Formula, Symmetry, Case, Method, Remark, Result
monoclinic intermetallic Hf2ZrZn3Al6, C2/m, -, HSE03+SOC, -, computed electronic band gap 0.00 eV
InAl2P2N, Imm2, -, r²SCAN, -, computed smallest direct gap 1.334 eV
monoclinic NaLiAu2Pb2Te4, P2, under uniaxial strain of -2% in the [100] direction, GGA-PBEsol, without LO-TO splitting, ω_max(Γ) 267 1/cm
cubic intermetallic ZrFeRhGa, F-43m, at 12 GPa, MS-B86bl, -, volume 13.8 Å^3/atom
monoclinic ordered Zr0.5Ti0.5Se2, P2/m, "ε = -3% along [010], all other strain components zero", HSE06+D3(BJ), without LO-TO splitting, ω_max(Γ) 323 1/cm
YGa2AlN4, Pmm2, -, GGA-PBEsol, -, volume 12.5 Å^3/atom
monoclinic cadmium lead bismuth arsenide Cd2Pb2BiAs3, C2, -, r²SCAN, -, volume 32.1 Å^3/atom
trigonal magnesium mercury zinc telluride MgHg2Zn3Te6, P3m1, under uniaxial strain of -1.2% in the [0001] direction, BLYP+U, -, energy difference ΔE with respect to the unstrained lattice 0.909 meV atom⁻¹; uniaxial stress (tension positive) -0.681 GPa
rhombohedral sodium lithium rhodium chloride Na2LiRhCl6, R3, -, PBEsol+DMFT, -, highest long-lived on-site d-electron moment in the paramagnetic (PM) phase 0.011 μB; maximum equal-time d-shell moment 1.082 μB
RhZnSn, F-43m, on the lattice of AgZnSn, rev-vdW-DF2, -, average DOS within approximately ±0.2 eV of the Fermi level 0.592 states/eV per atom; average electron speed at the Fermi level 7.225 10⁵ m/s
Cs5AgCl4, I4/mmm, -0.8% uniaxial strain along [001], HSE, without LO-TO splitting, ω_max(Γ) 135 1/cm
3R beta-CuCNS, R3m, -, PET-OMAD-S (machine-learned potential), -, formation energy 0.15 eV atom⁻¹
tetragonal intermetallic Pd2AuCu3, P4/mmm, -, HISS, -, average DOS within approximately ±0.2 eV of the Fermi level 0.169 states/eV per atom
cubic SiN2, Pa-3, ε_biax = -2.4% in the (001) plane, MACE-MPA-0 (machine-learned potential), -, volume 7.2 Å^3/atom
FeNi5, P-6m2, -, revTPSS, -, magnetic moment 0.98 Bohr magnetons per atom
trigonal radium bismuth oxide RaBi2O6, P-31m, -, r²SCAN, -, volume 18.2 Å^3/atom